Compound; Symmetry; Case; Functional; Remark; Adsorption energy ΔE_ads of CH4 dissociated into neighboring fragments, calculated with r2SCAN [eV]
Co5Ni3(221) surface; Cmmm; -; DFT-r2SCAN; on (221), nearest to Co and Ni; -0.04
Tm4Rh7Ge6(111) surface; Im-3m; -; DFT-r2SCAN; on (111), nearest to Rh; -0.11
MgB2C2(100) surface; Pbcn; -; DFT-r2SCAN; on (100), C next to Mg, H to C; -0.70
LaWN2(112) surface; Pnma; -; DFT-r2SCAN; on (112), next to La and W; -1.22
Sc3ZrCo2Ga2(110) surface; Pn-3m; -; DFT-r2SCAN; on the Sc2CoGa side of (110), C next to Sc, H to Co, Sc and Zr; -0.77
o-zirconium(IV) nitride(100) surface; -; -; DFT-r2SCAN; on (100), C next to Zr, H to N; -0.62
Nd2O3; P-3m1; (01-11) surface; DFT-r2SCAN; on (01−11), C next to Nd, H to O; 0.49
GaNb4S8(11-20) surface; R3m; -; DFT-r2SCAN; on (11−20), nearest to Nb and S; 0.93
Hf2Nb3Al2Si2(101) surface; Pnma; -; DFT-r2SCAN; on (101), C next to Hf and Nb, H to Al and Nb; -0.82
SmNiGe(101) surface; Pnma; -; DFT-r2SCAN; on (101), C next to Sm, H to Ni and Sm; 0.09
InP (indium(III) phosphide); P4_2/mnm; (100) face; DFT-r2SCAN; on (100), nearest to In and P; 1.44
HfNi6Pt4ZnAl8; I4/mmm; (1110) surface; DFT-r2SCAN; on (1 1 10), C next to Hf, H to Pt; 0.02